{"formula": "Si(111), with one H on each top Si atom, then modified (added HF: 2.6 per nm²)", "case": "recoil ejection of F from the surface, kick along the outward normal to the F atom, which has 1 F-Si bond to the surface and is outermost, 1.15 nm² cell at 0 K", "xc": "HSE06 on r²SCAN geometries", "remark": "the same calculation in r2SCAN missed its lab check on differences between elements' cohesive energies", "single-point removal energy of neutral F with no geometry optimization [eV]": 6.62}
{"formula": "isolated Ta atom on bare Ge(100) with tilted surface dimers in p(2×2) order", "case": "including any reaction with the surface", "xc": "PBEsol", "remark": "the same calculation in r2SCAN+rVV10 missed its lab check; may include a change of the surface itself; an atom lies within the surface; it reacts with the surface, and a lower structure may well be missing", "−E_ads, relative to the free atom (positive for stable adsorption) [eV]": 8.09}